DFT results

vdW-DF-cx run on MnGaNO in Pca2_1 (remark: not the ground state; doubtful: it includes the strain energy of another functional's geometry) finished: formation energy = -1.0 eV atom⁻¹